{"compound": "F-modified Si(100) (13.5 F nm⁻² added to the bare p(2×2) buckled-dimer reconstruction)", "system": "one impact of a neutral 25 eV H atom, θ = 0°, impact point 0.1 Å from the uppermost Si atom, impact parameters 1.30 Å and 1.50 Å to two F atoms at +0.8 Å and +0.6 Å relative to the top, T_s = 0 K", "method": "r²SCAN molecular dynamics", "remark": "the pseudopotentials make the closest collision's repulsion too low; one trajectory, not a mean", "residual kinetic energy of the retained atoms when the run ends at 75 fs [eV]": 1.69, "final ΔE_pot (t = 75 fs) [eV]": 1.37, "accumulated damping loss E_damp to the surrounding solid at the last time step (t = 75 fs) [eV]": 0.01}
{"compound": "α-cristobalite SiO2(101) with 4.9 single silanols per nm², after adding 4.9 HCl per nm²", "system": "one impact of a neutral 25 eV Ar atom, incident along the normal, aimed at a point 0.1 Å from the highest Si atom, on a line that passes 1.42 Å from Cl 2.3 Å above the top and 0.07 Å from H 0.8 Å above the top, slab at 0 K", "method": "r²SCAN molecular dynamics", "remark": "the total energy wasn't well conserved; one trajectory, not a mean", "residual kinetic energy of the retained atoms when the run ends at 506 fs [eV]": 2.76, "final ΔE_pot (t = 506 fs) [eV]": 3.73, "accumulated damping loss E_damp to the surrounding solid at the last time step (t = 506 fs) [eV]": 13.74}
{"compound": "clean monoclinic HfO2(-111) surface", "system": "one impact of a neutral 50 eV Xe atom, θ_i = 0°, aimed at a spot 0.1 Å from the highest-lying Hf atom, trajectory line 1.69 Å from O lying at the top and 0.10 Å from Hf lying 0.9 Å below the top, T = 0 K", "method": "r²SCAN molecular dynamics", "remark": "one trajectory, not a mean", "residual kinetic energy of the retained atoms when the run ends at 484 fs [eV]": 13.45, "final ΔE_pot (t = 484 fs) [eV]": 15.22, "accumulated damping loss E_damp to the surrounding solid at the last time step (t = 484 fs) [eV]": 18.31}